Simulation summary

* α-quartz SiO2 (P3221), P on the Si site complexed with S on the O site, 0 charge state, S = 1/2, symmetry close to C1: HSE06 (remark: this charge is never the stable one) N↑ − N↓ summed over all O atoms 0.23 electrons, N↑ − N↓ summed over all P atoms 0.40 electrons, N↑ − N↓ summed over all S atoms 0.35 electrons, N↑ − N↓ summed over all Si atoms 0.02 electrons
* OOH adsorbed on Rh(111) already carrying 9.9 CO adsorbates per square nanometre, supercell area of 1.01 nm²: r2SCAN+rVV10//rev-vdW-DF2 (remark: the same calculation in rev-vdW-DF2 missed its lab check on clean surfaces; an adsorbed state may be short-lived; the slab's lower magnetic state isn't used) formation energy relative to H2O(g) and H2(g) 3.43 eV
* reaction NiO(iPr-dad)* → NiO* + iPr-dad* on Ni(111), iPr-dad: 1,4-diisopropyl-1,4-diazabutadiene: optB88-vdW//rev-vdW-DF2 (remark: the same calculation in rev-vdW-DF2 missed its lab check) activation energy (E_a) relative to the adsorbed reactant state 1.22 eV
* MgZnO2 (Pmc21), Bi on Zn's site, an ordered alloy: DD-RSH-CAM (remark: a further charge may be stable) highest stable charge q 3 e, lowest stable charge state 0.00 e
* GaN(0001), with three F for every four top Ga atoms, ligand transfer F* + AlCl(CH3)2 → CH3* + AlFCl(CH3), which hands CH3 to a top Ga atom (originally bonded to 3 N and 3 F), 1.40 nm² cell: r2SCAN+rVV10 (remark: not checked against measurements; the polar slab has an unscreened field) energy of the adsorbed products relative to the separated reactants, before desorption -4.47 eV, energy change of reaction at infinite separation of reactants and products, using the lowest-energy form of the surface found -1.00 eV
* 4H-SiC, F on the C site complexed with a Si-on-C antisite defect, 4H structure, charge state -1, at the carbon site coordinated by 4 silicon atoms at 1.89 Å: r2SCAN (remark: such values missed their lab check; the frozen core may make Si's shifts 10 to 20% too large) initial-state shift in Si 2p core-electron binding energy (ΔCEBE) from its perfect-crystal value, for a single atom 3.1 Å from the defect center -0.47 eV, initial-state shift in Si 2p core-electron binding energy (ΔCEBE) from its perfect-crystal value, for a single atom 3.6 Å from the defect center -0.77 eV
* amorphous oxide of In and Zn in the atomic ratio 2:1, O atom (bonded to 2 In and 2 Zn; 3.16 Å from the defect) at interstitial H (charge -1; as H on metal; nearest metals Zn at 1.7 Å, In at 1.9 Å, In at 2.7 Å, In at 3.1 Å and In at 3.2 Å): LAK on r2SCAN geometries (remark: such values missed their lab check; a learned potential made the glass; usually not the lowest form at this charge; the sign means little, as η is near 1) C_Q(¹⁷O) 1.94 MHz
* gaseous bromine trifluoride (BrF3), Br atom (bonded to 3 F), isolated gas-phase molecule: all-electron r2SCAN ΔSCF on r2SCAN+rVV10 geometries E_B(Br 3d5/2) − E_B(Br 3d5/2, Br bonded to H in HBr gas) 4.57 eV
* NH2 adlayer on Al-terminated NiAl(100), supercell area of 1.0 nm²: rev-vdW-DF2 (remark: not checked against measurements) integral formation energy per adsorbate at 1.0 nm⁻², NH3(g)/H2(g) references -1.77 eV, integral formation energy per adsorbate at 4.0 nm⁻², NH3(g)/H2(g) references -1.57 eV, integral formation energy per adsorbate at 6.0 nm⁻², NH3(g)/H2(g) references -1.42 eV, integral formation energy per adsorbate at 8.0 nm⁻², NH3(g)/H2(g) references -1.29 eV, integral formation energy per adsorbate at 10.0 nm⁻², NH3(g)/H2(g) references -1.17 eV, integral formation energy per adsorbate at 12.1 nm⁻², NH3(g)/H2(g) references -1.07 eV
* amorphous SiO2 between Ru(0001) electrodes with 1.1 more O per nm², Si atom (bonded to 3 O at 1.65 to 1.67 Å and 1 N at 1.65 Å; bonded to the added N; 5.4 Å into the amorphous SiO2 from the electrode's outer plane) at N on O's site (4.4 Å into the amorphous SiO2 from the electrode's outer plane) in a stack: r2SCAN ΔSCF (remark: atoms' shifts narrowly missed their lab check; one small model of the interface; the frozen core made Si's shifts 12% too large in test molecules) change in the same atom's Si 2p binding energy on introducing the defect -2.77 eV
* Hf2Si2O5N2 (amorphous), reaction Hf-N + H2 → Hf-H + H-N of one molecule with one Hf-N bond, single typical site: bond length 2.41 Å, Hf under attack with 5 O and 3 N neighbors, departing N with 2 Si and 2 Hf neighbors and angles to the bond of 90°, 97° and 129°: r2SCAN+rVV10 (remark: a learned potential made the glass; other bonds change too; rough, as the saddle's unstable mode wasn't resolved; the attacked bond doesn't fully break; the product is barely a minimum) zero-point correction to E_TS, with the free gas and the empty glass as reference 0.18 eV
* zinc blende GaN with Li on 4.17% of the cation sites and Hf on 8.33% of the cation sites, stress-free, one quasi-random Ga42Hf4Li2N48 cell: HSE06 on r2SCAN+rVV10 geometries (remark: this method missed its lab check) computed band gap (counting any defect levels) 2.46 eV